Computed values

Within r2SCAN, LuAuO2 (space group R-3m) is found to have a bulk elastic modulus of 133 GPa.
Within WC, ordered Si0.5Ge0.5 (space group P-6m2) is found to have a bulk elastic modulus of 79 GPa.
YbCd2P2 (space group P-3m1) was studied in PBEsol, where its bulk elastic modulus equals 68 GPa.
In3Ta2 (space group P4/m) was studied in PBEsol, where its bulk elastic modulus equals 127 GPa.